First-principles data

Within r2SCAN with HSE06 band edges, a Cl atom occupying an O lattice site in cubic perovskite SrSiO3 (Δμ at the growth limit of lowest defect ΔHf) is found to have a formation energy with the Fermi level at midgap of 4.01 eV.
Within r2SCAN+rVV10 with HSE06 band edges, a N atom occupying an O lattice site in C10H10Na2O8S2 [P21/c, No. 14] (Wyckoff position 4e at (0.18, 0.61, 0.84), chemical potentials fixed by the host's decomposition products) is found to have a formation energy with the Fermi level at midgap of 2.35 eV.
The N self-interstitial in wurtzite BN (Δμ at the growth limit of lowest defect ΔHf) was studied in r2SCAN with HSE06 band edges, where its formation energy with the Fermi level at midgap equals 9.62 eV.
Within r2SCAN+rVV10 with HSE06 band edges, N on O's site in C2H5NaO6P2Zn [P21/c] (site 4e at 0.38 0.54 0.08, in equilibrium with the phases into which the crystal would decompose) is found to have a formation energy with the Fermi level at midgap of 2.09 eV.
A Na atom occupying a Sr lattice site in Sr2Sn [Pnma, No. 62] (Wyckoff 4c, x = 0.15, y = 0.25, z = 0.57, in the chemical potential limit that most favors the defect) was studied in r2SCAN with HSE06 band edges, where its formation energy with the Fermi level at midgap equals 0.14 eV.
Within r2SCAN+rVV10 with HSE06 band edges, a vacancy on the Se sublattice in NbSeCl3 [P2/c, No. 13] (Δμ at the growth limit of lowest defect ΔHf) is found to have a formation energy with the Fermi level at midgap of 0.62 eV.
S vacancy in RbKS [Pnma] (in the growth that favours it most) was studied in r2SCAN+rVV10 with HSE06 band edges (remark: further charges may be stable), where its formation energy with the Fermi level at midgap equals -0.03 eV.
Within r2SCAN with HSE06 band edges, the F self-interstitial in SbO2F [Cc, No. 9] (atomic chemical potentials pinned by the products of host decomposition) (remark: further charges may be stable) is found to have a formation energy with the Fermi level at midgap of 2.75 eV.
Interstitial Sb in InAlSb2 [P-4m2] (in the growth that favours it most) was studied in r2SCAN+rVV10 with HSE06 band edges (remark: further charges may be stable), where its formation energy with the Fermi level at midgap equals 2.91 eV.
Within r2SCAN with HSE06 band edges, an O atom occupying a F lattice site in BaAg2PdF6 [C2/m, No. 12] (Wyckoff position 8j (0.08, 0.26, 0.37), chemical potential limit giving the lowest defect formation energy) is found to have a formation energy with the Fermi level at midgap of 1.19 eV.
Within r2SCAN with HSE06 band edges, an O atom occupying a N lattice site in α-P3N5 [C2/c, No. 15] (at (0.13, 0.36, 0.19), Wyckoff 8f, μi from equilibrium with the crystal's decomposition phases) is found to have a formation energy with the Fermi level at midgap of 1.22 eV.
Within r2SCAN with HSE06 band edges, a Si atom occupying a Ga lattice site in La3Ga5SnO14 [P321, No. 150] (Wyckoff position 2d (1/3, 2/3, 0.47), most favorable growth conditions for the defect) (remark: By its imaginary polar vibration the perfect crystal would distort at 0 K, and these numbers are for the undistorted form) is found to have a formation energy with the Fermi level at midgap of -1.00 eV.
Within r2SCAN with HSE06 band edges, the H interstitial in Sc2S3 [C2/m, No. 12] (Δμ at the growth limit of lowest defect ΔHf) (remark: further charges may be stable) is found to have a formation energy with the Fermi level at midgap of 0.86 eV.
Within r2SCAN+rVV10 with HSE06 band edges, a vacancy on the Te sublattice in Ga2Te5 [Cc, No. 9] (Wyckoff site 4a, (x, y, z) = (0.0, 0.24, 0.73), atomic chemical potentials minimizing the defect formation energy) (remark: further charges may be stable) is found to have a formation energy with the Fermi level at midgap of 1.14 eV.
The H interstitial in CoP2 [P21/c, No. 14] (Δμ at the growth limit of lowest defect ΔHf) was studied in r2SCAN with HSE06 band edges, where its formation energy with the Fermi level at midgap equals 1.46 eV.
Within r2SCAN+rVV10 with HSE06 band edges, an As antisite on the Se site in SrLaAsSe [R3m, No. 160] (Δμ at the growth limit of lowest defect ΔHf) is found to have a formation energy with the Fermi level at midgap of -0.05 eV.